DFT results

- Cd8Si8Sb15N (C2): HSEsol computed energy band gap 0.52 eV
- AgPb7Sn8Te16 (#1): HSEsol mean atomic volume 31.8 A^3/atom
- Cr3Ge (Pm-3n): r²SCAN lowest antisite pair formation energy 2.03 eV
- Cr4Al (#87), (121) slab: r²SCAN γ_surf 2.40 J/m²
- Ag2SnTe2Se (#36): r2SCAN+rVV10 net magnetic moment μ 0.00 μB per atom
- Mg3MnTe4 (#31): r2SCAN+rVV10 ΔHf -0.90 eV per atom
- Ga3SiCN3 (#6): HSE computed minimum direct band gap 3.85 eV, computed fundamental gap including spin–orbit effects 3.84 eV
- ZrNbO4F (#9): r²SCAN net magnetic moment μ 0.00 μB per atom
- ErCu4Be (#160): r²SCAN mean atomic volume 13.3 A^3/atom
- Zn2GeSe4 (#121): HSE computed energy band gap 2.53 eV
- HfZnAl (#74), (103) slab: GGA-PBEsol E_vac − EF 4.11 eV
- Zr2ZnAl3 (#65): r²SCAN ΔHf -0.50 eV per atom
- Tl2HfTe3 (#11): r²SCAN modulus of rigidity (G) 15 GPa, modulus of elasticity 37 GPa
- Ca3Si2O7 (P21/c), interstitial P: r2SCAN, against HSE06's band edges EC − ED 2.69 eV, defect acceptor level above the valence band edge 3.74 eV, depth of the defect's deepest level from the nearer band edge 2.98 eV
- Mg8Hg3CdS12 (#1): r2SCANh mean atomic volume 23.5 A^3/atom
- MoMn3Ni12 (#229): r²SCAN modulus of rigidity (G) 102 GPa, modulus of elasticity 261 GPa
- magnesia (MgO) (#225): r2SCAN0 computed energy band gap 8.11 eV; vs observed: band gap = 7.8 eV (magnesia)
- NaInS2 (R-3m): r2SCAN+rVV10 theoretical density 4.06 g/cc, E_compound − E_competing phases -81 meV/atom, E_coh 3.60 eV per atom
- Co4Ni15Ge (P4/mmm), interstitial Ne: r²SCAN ΔV on adding one Ne atom 20.2 Å3, change in total magnetic moment of the cell on adding one Ne atom -0.15 μ_B
- Y6Fe2In (#71): r²SCAN ΔHf -0.14 eV per atom
- Gd3GaO6 (Cmc21), neutral Ga vacancy, Ga-rich: r²SCAN formation enthalpy 8.35 eV
- K3Au3Sb2 (#166): r²SCAN B0 22 GPa
- Ni8TiSn7(BO3)16 (R-3): r2SCAN+U mean atomic volume 9.4 A^3/atom
- Na3GeO3(NH2) (#2): r²SCAN net magnetic moment μ 0.00 μB per atom